{"compound": "substitutional chlorine impurity (Cl_O) in amorphous In-Ga-Zn-O of composition In:Ga:Zn = 2:1:1", "system": "fourfold oxygen site, In–O bonds of 2.10, 2.17, 2.19 and 2.38 Å before substitution, εF at the CBM, ½Cl2 and ½O2 as references", "method": "HSE06 (relaxed in HSE06)", "remark": "a learned potential made the glass; not checked against measurements; one site in one model", "formation energy in charge state +1 [eV]": 1.91, "formation energy in charge state -1 [eV]": 2.13}
{"compound": "free pair of neutral palladium and mercury atoms", "system": "lowest unrestricted SCF solution located", "method": "scalar-relativistic r2SCAN", "⟨S²⟩(R = 1.5 Å)": 0.00, "⟨S²⟩(R = 1.6 Å)": 0.00, "⟨S²⟩(R = 1.8 Å)": 0.00, "⟨S²⟩(R = 2 Å)": 0.00, "⟨S²⟩(R = 2.2 Å)": 0.00, "⟨S²⟩(R = 2.4 Å)": 0.00}
{"compound": "amorphous InGaZnO4 of low density (5.53 g/cm³)", "system": "O atom (neighbours Ga at 1.80 Å (which has 4 O), Zn at 2.06 Å (4 O), In at 2.17 Å (6 O)), defect-free, quenched sample 1", "method": "HSE06 ΔSCF on r2SCAN geometries", "remark": "not checked against measurements; a learned potential made the glass", "O 1s chemical shift in binding energy, referenced to the average of all O sites in the defect-free film [eV]": 0.01}
{"compound": "amorphous Ga-Zn-O (Ga:Zn = 1:2) containing one interstitial N2 molecule", "system": "site: beside a void, form at q = 0: N2 molecule, metal bonds: none on either N, EC − EF = 0 eV, reference: N2(g)", "method": "r2SCAN meta-GGA", "remark": "a learned potential made the glass; not checked against measurements; without dispersion; one site in one model", "formation energy in charge state 0 [eV]": 0.18}